compound; symmetry; system; functional; E_f(VX) for the most electronegative element X [eV]; change in net spin moment caused by a single vacancy [Bohr magnetons]
Ti3Mn3N; Fd-3m; neutral N vacancy; r²SCAN; 3.95; -1.32